Calculated properties

Calculations on ordered InP₀.₅As₀.₅ (P4̄m2) with LDA yield a VRH shear modulus G of 30.64 GPa, a VRH Young's modulus of 79.39 GPa, an elastic constant C11 of 112.7 GPa, an elastic constant C12 of 30.28 GPa, an elastic constant C13 of 51.27 GPa and an elastic constant C33 of 91.33 GPa.

With MACE-MPA-0+D3(BJ) (machine-learned potential), we obtain for NaAg₂PS₄ (P4̄2₁m) a formation energy per atom of -0.45 eV/atom.

With SevenNet-0 (machine-learned potential), we obtain for Ti3Ta3C4Si2 (P3m1) (remark: without LO-TO splitting) a highest phonon wavenumber at q = 0 (without LO–TO splitting) of 643 cm^-1.

Calculations on ordered W₀.₅Mo₀.₅GeSi (Cm) (+2% (001) biaxial strain, out-of-plane dimension fixed) with PBEsol yield a computed energy gap of 0.00 eV.

With r2SCAN, we obtain for TiWSi₄ (F222) a DOS within ~0.2 eV of EF of 0.286 states/eV per atom.

With HSE06, we obtain for ordered In₀.₅Ga₀.₅AlO₃ (Cm) (ε_biax = -1% in the (010) plane) a computed energy gap of 4.77 eV.

Calculations on ordered In₀.₅Al₀.₅P₀.₅Sb₀.₅ (P4̄m2) with SevenNet-l3i5 (machine-learned potential) yield a VRH shear modulus G of 23.58 GPa, a VRH Young's modulus of 61.22 GPa, an elastic constant C11 of 85.10 GPa, an elastic constant C12 of 28.21 GPa, an elastic constant C13 of 38.64 GPa and an elastic constant C33 of 73.58 GPa.

With SCAN, we obtain for Sc2MnSiN4 (P-6m2) a magnetization M of 0.59 Bohr magnetons per atom.

Calculations on Ca₃PI₃ (Pm3̄m) with PET-MAD-S 1.6 (machine-learned potential) (remark: without LO-TO splitting) yield a highest phonon wavenumber at q = 0 (without LO–TO splitting) of 193 cm^-1.

Calculations on Li₂CoTiO₄ (P1) (P1 configuration) with HSE06 (remark: not the ground state; doubtful: it includes the strain energy of another functional's geometry) yield an energy difference ΔE with respect to the C2/m ordered configuration of -78.01 meV atom⁻¹.

With PBEsol, we obtain for cubic ZnTe (remark: doubtful) a static dielectric constant κ of 11.5. When ZnTe (F-43m) is measured, the static permittivity is 10.4 (cubic, 300 K).

With PET-OMat-S (machine-learned potential), we obtain for LiLu₄ScS₈ (F4̄3m) a volume of 23.8 Å3/atom.